formula; space group; case; theory; remark; maximum zone-center phonon frequency (no LO-TO splitting) [cm^-1]; lab value
LiGeAs; R-3m; -; rVV10; without LO-TO splitting; 330; -
Hf2ZrTi3N6; C2/m; at 9 GPa; PET-OMat-S (machine-learned potential); without LO-TO splitting; 576; -
A15 Cr3Ge; -; -1.5% biaxial strain in the (111) plane; PBEsol; without LO-TO splitting; 343; -
AlSi2HS; P3m1, no. 156; -; rev-vdW-DF2; without LO-TO splitting; 2089; -
CaSr4Ba; P4/mmm, no. 123; -; PBEsol; without LO-TO splitting; 132; -
In2PBi; I-42d, no. 122; on the lattice of In2AsBi; r2SCAN; without LO-TO splitting; 277; -
YCuGe; P63mc, no. 186; -; HSE06; without LO-TO splitting; 224; -
TiO2; C2/m; -; HSE06; without LO-TO splitting; 823; TiO2 (rutile, P42/mnm): highest zone-centre phonon = 826 cm⁻¹ (B2g, highest Raman-active mode)
ordered Sc0.5Al0.5N; R-3m, no. 166; -; GAM; without LO-TO splitting; 646; -
CaScP; P4/nmm; -; PET-MAD-S 1.6 (machine-learned potential); without LO-TO splitting; 301; -
Y2SrF8; C2/m, no. 12; -1% uniaxial strain along [001]; r2SCAN; without LO-TO splitting; 458; -
Pt5Mg; P4/mmm; -; HSE06; without LO-TO splitting; 304; -
2H-ScCuO2; P63/mmc; -1% uniaxial strain along [0001]; r2SCAN; without LO-TO splitting; 761; -
Be2Cd2S3Se; R3m, no. 160; -; PBEsol; without LO-TO splitting; 611; -
VCr3B2; Fmm2; +1.6% uniaxial strain along [001], other dimensions held; HSE06; without LO-TO splitting; 704; -
MgYSn2; P4/mmm; +0.75% shear strain between [001] and [110]; HISS; without LO-TO splitting; 212; -
Sn3Ge2SiN8; R3m, no. 160; at 3 GPa; PBEsol; without LO-TO splitting; 796; -
Ag3Zr2; I4/mmm, no. 139; -; GAM; without LO-TO splitting; 169; -
Y2CuZnP2O2; P-4m2; on the lattice of Y2CuZnAs2O2; MACE-MPA-0 (machine-learned potential); without LO-TO splitting; 458; -
Ag2LiSbS4; I-4, no. 82; -1% uniaxial strain along [110]; PET-OMat-S (machine-learned potential); without LO-TO splitting; 343; -
ThCdK2Te4; P2/m, no. 10; -; r2SCAN; without LO-TO splitting; 149; -
Hg3ZnSe2Te2; R3m; -; Stillinger-Weber (force field); without LO-TO splitting; 295; -
MgPb4S5; R-3m, no. 166; -; PET-MAD-S 1.6 (machine-learned potential); without LO-TO splitting; 303; -
Sn2Ge3Si3; R3m; -; PBEsol; without LO-TO splitting; 418; -